Calculated properties

Crystal & Symmetry & System & Functional & Remark & Result \\
\hline
Si(001)-(2×1):H surface (termination intact outside the sites involved) & - & gain peak (mostly the Si-H stretch of SiH3 bonded to C) in the infrared difference spectrum (after less before, reacting groups only, field normal to the surface, 20 cm-1 line width) of the step Si2H6(g) → SiH3* + SiH3* (at the two atoms of one dimer (bare Si and bare C)), 2.4 nm² cell & r²SCAN+rVV10 & the product may have lower forms & harmonic vibrational wavenumber ν̃ 2212 cm^-1 \\
an extra Pd atom in amorphous TiB2 & - & relaxed from the largest voids, mean over sites & r2SCAN & a learned potential made the glass & Bader charge of Pd at the transition state of the easiest hop -0.54 e; Pd Bader volume in the transition state for the lowest-barrier migration hop 17.5 Å^3; local magnetic moment of Pd at the transition state of the lowest-barrier jump 0 μB; first-neighbor distance of Pd at the saddle of the hop with the lowest activation energy 2.04 angstrom \\
ZrSi2 & Cmcm & free-standing 0.84 nm thick (110) film, 14 atomic layers, both faces Si-terminated and cut 0.37 Å above the next Si layer, 300 K, current along [1-10] & PBEsol + non-self-consistent spin-orbit coupling on rescaled r²SCAN geometries & not checked against measurements & Sharvin conductance per unit width with EF shifted by -0.2 eV 3.28 G₀/nm; Sharvin conductance per unit width with EF shifted by -0.1 eV 3.30 G₀/nm; Sharvin conductance per unit width with EF shifted by +0.1 eV 2.69 G₀/nm; Sharvin conductance per unit width with EF shifted by +0.2 eV 2.13 G₀/nm \\
zincblende SiGe & - & carbon on the silicon site adjacent to the silicon vacancy, an ordered alloy, charge +1, Cs symmetry, local vibrational mode: the highest of 3 & RPBE at r²SCAN's lattice & the cell may be too small; may depend on the cell's size and k-points & ω_harm 529 cm^-1 \\
gas-phase dissociative ionization e⁻ + LaCp2H → LaCpH + Cp⁺ + 2 e⁻ & - & - & r²SCAN-D4//ωB97X-D3(BJ) & not checked against measurements & thermochemical reaction threshold ΔE(0 K) 12.29 eV \\
the gas-phase silylation Co(CH2CHCH2)(CO)3 + Si2Cl6 → Co(SiCl3)(CO)3 + SiCl3CH2CHCH2 & - & - & transition-state theory with Eckart tunneling on ωB97M-V//ωB97X-D3(BJ) & not checked against measurements; part of the path wasn't followed, so the barrier may be higher & log10(k∞/cm³ molecule⁻¹ s⁻¹) at 100 °C -38.1; log10(k∞/cm³ molecule⁻¹ s⁻¹) at 200 °C -33.5; log10(k∞/cm³ molecule⁻¹ s⁻¹) at 300 °C -30.4; log10(k∞/cm³ molecule⁻¹ s⁻¹) at 400 °C -28.2 \\
additional ruthenium atom in the amorphous CaMgSi2O6 matrix & - & charge -1, Fermi level at mid-gap, mean over cells' lowest sites & DD-PBE0 on r²SCAN geometries & not checked against measurements; a learned potential made the glass & solution energy relative to a free Ru atom 0.03 eV \\
hydroxylated monoclinic HfO2(-111), with 2.3 terminal OH and 2.3 bridging OH per nm² & - & reaction O-H* + GeCl4 → O-GeCl3* + HCl (first ligand exchange), 1.31 nm² cell & transition-state theory on rev-vdW-DF2//r²SCAN+rVV10 & r2SCAN+rVV10 missed its lab check on barriers; other bonds change too; the products lie above the transition state; the saddle may be that of another motion & log₁₀ of the barrier-crossing rate constant (s⁻¹) from an intermediate at 100 °C 1.3; log₁₀ of the barrier-crossing rate constant (s⁻¹) from an intermediate at 200 °C 3.9; log₁₀ of the barrier-crossing rate constant (s⁻¹) from an intermediate at 300 °C 5.6; log₁₀ of the barrier-crossing rate constant (s⁻¹) from an intermediate at 400 °C 6.8 \\